formula; space group; method; result
CaPt5As; R-3; r²SCAN; "volume-normalised absorption cross-section of a small spherical particle in water over 400–700 nm 14 μm²/μm³; volume-normalised absorption cross-section of a small spherical particle in water over 700–1350 nm 4.0 μm²/μm³"
AcCsSe4Si; P21/m; r2SCAN+rVV10; "cesium electric field gradient (V_zz) 5.42 ×10²¹ V/m²; Cs quadrupolar asymmetry parameter η_Q 0.72; Cs quadrupolar coupling magnitude 0.450 MHz; position of the highest-frequency peak in the cesium NQR spectrum 0.091 MHz; actinium electric field gradient (V_zz) -18.2 ×10²¹ V/m²; Ac quadrupolar asymmetry parameter η_Q 0.68"